First-principles data

H-terminated Si(110) (one H per surface Si atom), etch step (*Si)Si(OH)3 + H2O(g) + H2O(g) → *SiH + H2O(g) + Si(OH)4(g) (H2O breaking the last Si-Si back bond, with a second H2O as the proton's relay; once the site has reacted with 2 H2O), 1.25 nm² slab model
functional: r2SCAN+rVV10
remark: may include the relief of strain in an etched pit
change in the cell's outward dipole (after the step, with any gaseous product gone, from the surface before the step): -0.08 e Å